DFT results

TaWS2Se2 in P3m1
functional: r²SCAN+D3(BJ)
near-Fermi-level density of states (DOS, window half-width ≈ 0.4 eV): 0.332 states/eV per atom

clinopyroxene CoCaSi₂O₆
functional: HSEsol
calculated band-gap energy: 4.16 eV

4H-SiC(10-10) in P6₃mc, d_slab = 10.7 Å, hydrogen termination
functional: WC
ionisation energy: 4.97 eV

NbNaSeS in P-6m2
functional: DFT (PBE)
remark: doubtful: it includes the strain energy of another functional's geometry
formation energy: -1.15 eV per atom

ordered Ga₀.₅Al₀.₅N(11-20) in P3m1, 7.9 Å thin film
functional: HSE06@PBE
ionisation energy: 6.57 eV

ordered Ge₁.₅Si₁.₅N₄ in Pm
functional: PW91
remark: doubtful: it includes the strain energy of another functional's geometry
formation energy: -0.57 eV per atom

ordered AgAsS₁.₅Se₁.₅ in Cm
functional: DFT (PBE)
cell volume per atom: 26.4 Å³ per atom

ordered WTe₁.₅S₀.₅, isolated sheet
functional: HSE06 hybrid DFT
electron affinity: 3.63 eV

Ge₂SiN₄ in Cc, neutral Si(Ge) (site 2 of 2), 28-site supercell, all Δμ = 0 relative to the elemental phases
functional: PET-MAD-S 1.6 (machine-learned potential)
energy of formation: -2.46 eV

PbSi₄C₅ in R3m
functional: GFN1-xTB (tight binding)
calculated largest E_g near the Fermi energy: 1.431 eV
calculated energy gap between occupied and unoccupied states: 1.431 eV

ordered SnS₁.₅Se₀.₅ in P-1, neutral Seᵢ, supercell of 24 atoms
functional: SCAN
calculated energy gap between occupied and unoccupied states: 0.000 eV

ordered Hf₀.₅Zr₀.₅W₂ in F-43m, Ti(Hf), 1/4 substitution
functional: DFT (PBE)
substitution energy: 0.67 eV